Calculated properties

AlN, complex formed by a substitutional Mg impurity at the Al site and a substitutional Mg impurity at the Al site, charge -1, spin 1/2, about Cs symmetry, nucleus: N with 2 Al at 1.86 Å and 2 Mg at 2.07 to 2.14 Å, with the most spin
functional: DD-PBE0 on HSE06 geometries
isotropic hyperfine parameter A_iso of ¹⁴N: 15.1 MHz
¹⁴N dipolar HFCC A_dip (A∥ = A_iso + 2A_dip): 33.0 MHz
¹⁴N nuclear quadrupole coupling constant: 5.77 MHz
N↑ − N↓ in the atom's Voronoi cell: 0.708 electrons

cubic BN in F-43m, #216, substitutional Ni impurity at the B site, charge -1, spin 1, about Cs symmetry, nucleus: N with 3 B at 1.50 to 1.51 Å and 1 Ni at 1.82 Å, 1.82 Å from the atom with the most spin, mean of 2 alike
functional: r2SCAN on HSE06 geometries
remark: in a test radical the isotropic part was over 25% off the all-electron value
isotropic hyperfine parameter A_iso of ¹⁴N: 6.86 MHz
¹⁴N dipolar HFCC A_dip (A∥ = A_iso + 2A_dip): 3.82 MHz

GaN, substitutional Ag impurity at the Ga site, charge +1, spin 3/2, about C3v symmetry, nucleus: N with 4 Ga at 1.93 to 1.96 Å, 4.93 Å from the atom with the most spin, mean of 6 alike
functional: PBEsol on HSE06 geometries
isotropic hyperfine parameter A_iso of ¹⁴N: 0.81 MHz
¹⁴N dipolar HFCC A_dip (A∥ = A_iso + 2A_dip): 0.70 MHz
¹⁴N nuclear quadrupole coupling constant: 0.17 MHz
N↑ − N↓ in the atom's Voronoi cell: 0.041 electrons